DFT results

With r2SCAN, we obtain for the (001) surface of MgCuAl2 (Cmcm) (10.7 Å film) a vacuum work function of 4.3 eV.
With r2SCAN, we obtain for a (1 1 1) slab of ordered Ca0.75Sr0.25 (Pm-3m, cubic) (6.4 Å film) a vacuum work function of 2.9 eV.